Q: What does dielectric-dependent PBE0 give for a-Si0.9Y0.1O1.95/4H-SiC (remark: a learned potential made the glass)?
A: The computed electronic band gap of the insulating layer is 8.854 eV.